compound, symmetry, case, theory, transverse speed of sound in a polycrystal [km/s], elastic Debye temperature [K], experiment
Sr₂SeS, P4/mmm, -, DFT (PBEsol), 2.746, 297.3, -
Zn2SeS, P-4m2, -, DFT (PBEsol), 2.552, 309.1, -
YScCu₂, Fm-3m, -, DFT (PBE), 2.353, 293.4, -
Cs₂IBr, P4/mmm, -, DFT (PBEsol), 1.357, 128.6, -
MgZnO₂, P3m1, +2% biaxial strain in the (0001) plane, DFT (PBEsol), 3.073, 449.6, -
CdAlGaS₄, I-4, -, DFT (PBEsol), 2.507, 296.0, -
InAlN2, R3m, -, DFT (PBEsol), 3.706, 525.4, -
zinc-blende GaSb, F-43m, +1% uniaxial strain along [001], DFT (PBEsol), 2.354, 254.3, "unstrained GaSb (F-43m): transverse speed of sound = 2.52 km/s, Debye temperature = 266 K"
L1₂-ordered AgPt₃, -, -, PET-OMAD-S (machine-learned potential), 1.854, 250.8, -
CsRbBr₂, P4/mmm, -, DFT (PBE), 1.302, 119.6, -
Al₂Ir, P4/mmm, -, DFT (PBEsol), 3.102, 401.5, -
Y3MgTl2, P-3m1, -, PET-OMAD-S (machine-learned potential), 1.862, 209.1, -
Ir₃RhAl₄, Im-3m, -, PET-OMAD-S (machine-learned potential), 2.999, 420.2, -
cristobalite-like boron phosphate, -, +1.5% biaxial strain in the (001) plane, DFT (PBEsol), 4.662, 684.6, -
GaAl2Sb2As, I-4m2, -, BLYP+D3, 2.800, 302.7, -
K₂BrCl, P4/mmm, -, PET-OMAD-S (machine-learned potential), 1.887, 195.1, -
Hf₃NbC₄, Pm-3m, -, PET-OMAD-S (machine-learned potential), 3.735, 539.6, -
Cs₃NaI₄, Pm-3m, -, DFT-LDA, 1.169, 107.0, -
Sc₄Ag₃Rh, Im-3m, -, PET-OMAD-S (machine-learned potential), 2.351, 297.4, -
Ta₃NbC₄, Pm-3m, -, PET-OMAD-S (machine-learned potential), 3.391, 506.8, -
SrCd₃O₄, Pm-3m, -, PET-OMAD-S (machine-learned potential), 2.769, 383.4, -
ScInN₂, P3m1, +1.2% biaxial strain in the (0001) plane, DFT (PBEsol), 2.930, 399.2, -
HfSnO4, I41md, -, PET-OMAD-S (machine-learned potential), 3.017, 436.4, -
Ga2InP3, P3m1, -, DFT (PBEsol), 3.147, 372.7, -